Z-phase CrNbN was studied in r2SCAN, where its average frequency weighted by the Cr partial VDOS equals 255 cm-1, its average frequency weighted by the Nb partial VDOS equals 206 cm-1 and its average frequency weighted by the N partial VDOS equals 545 cm-1.
Sr$_2$ScCrAsO$_3$ in P4/nmm, No. 129 was studied in r2SCAN (remark: has imaginary modes; without LO-TO splitting), where its highest-frequency Γ mode without LO–TO splitting equals 654 cm-1.
Mg2Si2As3P in C2 (at 300 K) was studied in r2SCAN, where its phonon frequency below which 50% of the heat is carried for a grain size of 100 nm equals 75 cm-1 and its phonon frequency below which 90% of the heat is carried for a grain size of 100 nm equals 148 cm-1.
Within r2SCAN + spin-orbit coupling, n-type carriers in C$_8$H$_4$O$_4$Sn in C2, No. 5 is found to have a Seebeck coefficient S at T = 900 K and doping concentration 1e+18 cm⁻³ of -740 μV/K, a Seebeck coefficient S at T = 900 K and doping concentration 1e+19 cm⁻³ of -542 μV/K, a Seebeck coefficient S at T = 900 K and doping concentration 1e+20 cm⁻³ of -343 μV/K and a Seebeck coefficient S at T = 900 K and doping concentration 1e+21 cm⁻³ of -145 μV/K.
ZnGeF6 in P-31c (at 300 K) was studied in r2SCAN, where its median MFP of heat-carrying phonons equals 22 nm, its median group velocity of heat-carrying phonons equals 2.5 km/s and its median phonon lifetime (heat-carrying modes) equals 7.3 ps.
Dy(OH)$_2$Cl in P2$_1$/m, No. 11 (at 300 K) was studied in r2SCAN+rVV10, where its median speed of the phonons responsible for heat conduction along the easiest heat-flow direction equals 2.0 km/s and its median τ$_{ph}$ (heat carriers, highest-κ direction) equals 6.9 ps.
Within r2SCAN+rVV10, AgP$_{15}$ in P$\bar{1}$, No. 2 is found to have a mean on-site interatomic force constant (IFC) for Ag of 46 N/m and a mean on-site interatomic force constant (IFC) for P of 193 N/m.
Within r2SCAN + spin-orbit coupling, hole transport in ordered CuGa$_{0.5}$Al$_{0.5}$Te$_2$ in I$\bar{4}$2m, No. 121 (remark: The undoped crystal's own electrons and holes change the coefficient by 10 μV/K or more up to 10¹⁸ per cm³ at 600 K and up to 10¹⁹ at 900 K, and the second set's often at heavier doping and lower temperature too. Those values, of which some even have their sign reversed, hang on the gap, and on giving electrons and holes the same relaxation time. r2SCAN usually makes a gap too narrow. HSE06 gives these bands a gap of 0.88 eV) is found to have a Seebeck coefficient S at T = 600 K and doping concentration 1e+18 cm⁻³ of 184 μV/K, a Seebeck coefficient S at T = 600 K and doping concentration 1e+19 cm⁻³ of 344 μV/K, a Seebeck coefficient S at T = 600 K and doping concentration 1e+20 cm⁻³ of 177 μV/K and a Seebeck coefficient S at T = 600 K and doping concentration 1e+21 cm⁻³ of 73 μV/K.
MgMn$_4$O$_8$ in Pc, No. 7 was studied in HSE06, where its high-frequency relative permittivity equals 4.88, its real part of the refractive index equals 2.21, its birefringence magnitude equals 0.194, its electronic zero-frequency reflectivity R(0) equals 0.142 and its electronic part of the polarisability (α$_{el}$) equals 19.3 Å³ per formula unit.
Electrons in CaWON2 in P1 was studied in r2SCAN + spin-orbit coupling (remark: The undoped crystal's own electrons and holes change the coefficient by 10 μV/K or more up to 10¹⁸ per cm³ at 900 K, and the second set's often at heavier doping and lower temperature too. Those values hang on the gap, and on giving electrons and holes the same relaxation time. r2SCAN usually makes a gap too narrow. HSE06 gives these bands a gap of 1.62 eV), where its maximum PF/τ at room temperature equals 10 ×10¹⁰ W/(m K² s), its maximum PF/τ at 600 K equals 23 ×10¹⁰ W/(m K² s) and its maximum PF/τ at 900 K equals 32 ×10¹⁰ W/(m K² s).
TaRuSb in F-43m was studied in HSE06 + spin-orbit coupling, where its carrier concentration n = p in the undoped material at 600 K equals 4.4e+14 per cm³ and its carrier concentration n = p in the undoped material at 900 K equals 5.6e+16 per cm³.
Within r2SCAN+U, Ni3V2O8 in Cmce (at 300 K) is found to have a phonon thermal conductivity along the a axis of 13 W m-1 K-1, a b-axis lattice thermal conductivity of 11 W m-1 K-1 and a κ$_L$,c of 14 W m-1 K-1.
CaB$_2$C$_2$ in I4/mcm, No. 140 was studied in r2SCAN, where its ω$_{max}$ equals 1313 cm-1, its average phonon wavenumber equals 616 cm-1, its Θ$_D$ from the first moment of the phonon DOS equals 1182 K, its largest phonon DOS gap equals 35 cm-1, its energy of zero-point lattice vibrations equals 114.6 meV per atom and its specific heat at constant volume at 298 K equals 0.790 kJ/(kg K).
Within r2SCAN, LaCuO$_3$ in Ama2, No. 40 (at 300 K) is found to have a κ$_L$ along a in a single 100 nm grain of 7.1 W m-1 K-1, a lattice thermal conductivity κ$_L$ of an individual 100 nm crystallite along the b axis of 4.7 W m-1 K-1 and a grain-interior phonon thermal conductivity parallel to c at 100 nm grain size of 4.3 W m-1 K-1.
orthorhombic CuGeO$_3$ was studied in r2SCAN+rVV10, where its linear strain along a (%) per 1% increase in volume equals 0.84, its percent change in lattice parameter b per 1% change in volume equals 0.04 and its per cent change in c-axis length for a unit-cell volume change of 1 per cent equals 0.12.
N-type carriers in Ag$_3$CrO$_4$Cl in P4/nmm, No. 129 was studied in HSE06 + spin-orbit coupling, where its Seebeck coefficient S at T = 900 K and doping concentration 1e+18 cm⁻³ equals -766 μV/K, its Seebeck coefficient S at T = 900 K and doping concentration 1e+19 cm⁻³ equals -568 μV/K, its Seebeck coefficient S at T = 900 K and doping concentration 1e+20 cm⁻³ equals -370 μV/K and its Seebeck coefficient S at T = 900 K and doping concentration 1e+21 cm⁻³ equals -181 μV/K.